First-principles data

formula, symmetry, case, functional, remark, result, measured
Y3SiTe2, "Immm, orthorhombic", (001) facet, r2SCAN+rVV10, -, surface formation energy 0.76 J/m2, -
Ni2In-type rubidium sulfide, "P63/mmc, hexagonal", (11-24) facet, r2SCAN, perhaps lowered by a distortion, surface formation energy 0.25 J/m2, -
VMnO4, "Imma, orthorhombic", -, "r2SCAN+DMFT at 600 K, paramagnetic", -, max. local √⟨m_z²⟩ (DMFT) 3.89 μB; largest screened local moment along one axis from paramagnetic DMFT 3.80 μB, -
CoFe3, "P-6m2, hexagonal", -, r2SCAN, -, site magnetic moment (max.) 2.84 μB; μ_0M_s 2.49 T; unsigned degree of spin polarisation at EF 73 %; E(lowest non-FM order) − E(FM) 45 meV per magnetic atom, CoFe3 (phase not stated): saturation magnetisation = 2.504 T (298 K)
AlZnSbTe, "Pmn21, orthorhombic", -, r2SCAN+rVV10, -, magnetization M 0.00 μ_B/atom, -
Al2MgSiN4, "Pc, monoclinic", -, r2SCAN, -, average volume per atom 10.5 Å^3/atom, -
GaCoMg, "Imma, orthorhombic", -, r2SCAN, -, shear modulus G 71 GPa; elastic modulus (E) 174 GPa, -
Al4CdAs4Se, "R3m, rhombohedral", -, r2SCAN+rVV10, -, bulk modulus B 72 GPa, -
Zn5TeS4, "I-4m2, tetragonal", -, r2SCAN, -, bulk modulus B 71 GPa, -
Ga2Cd3S6, "R3, rhombohedral", -, r2SCAN+rVV10, -, bulk modulus B 43 GPa, -
NbRuSr4O8, "Cmmm, orthorhombic", (010) facet, r2SCAN, -, surface formation energy 0.83 J/m2, -
Sn2Ni4Sr, "I4/mcm, tetragonal", -, r2SCAN, -, magnetization M 0.00 μ_B/atom, -
neodymium monotelluride (NdTe), "Fm-3m, cubic", treated as non-magnetic, r2SCAN, -, bulk modulus B 63 GPa, -
Ag3V4O12, P1, -, r2SCANh, -, "electronic band gap (r2SCANh hybrid meta-GGA) 0.63 eV; ΔEg (smallest vertical gap minus band gap, r²SCANh) 0.00 eV", -
Cu3RhMg2, "R-3m, rhombohedral", -, r2SCAN, -, density ρ 6.56 g/cm³; formation energy ΔEcp relative to the most competing phases 14 meV per atom; cohesive energy 3.64 eV/atom; density of states at the Fermi energy 0.41 per eV per atom, -
CoPd, P4/mmm, -, r2SCAN, -, "magnetization μ_0M (r2SCAN) 1.07 T; magnetic anisotropy field μ₀H_K calculated self-consistently with r²SCAN 2.3 T; theoretical maximum BH product from self-consistent r2SCAN calculations 229 kJ/m³; κ (magnetic hardness, r2SCAN, self-consistent) 1.04", -